First-principles data

[rev-vdW-DF2] reaction Ru(C2H5)Cp(CO)2(g) + 7 NH3(g) → Ru(s) + 7 HCN(g) + 2 CO(g) + 12 H2(g) (remark: this method missed its lab check, putting depositions too far uphill): reaction energy without zero-point or thermal corrections = 16.78 eV, ΔG_rxn (200 °C, each gas at 1 bar) = 5.60 eV, ΔG_rxn (300 °C, each gas at 1 bar) = 3.86 eV, ΔG_rxn (400 °C, each gas at 1 bar) = 2.10 eV
[rev-vdW-DF2] substrate-free 1L 2H-WS2 with one H adatom (remark: not checked against measurements): binding energy of the free neutral atom to the sheet (positive if bound) = 0.55 eV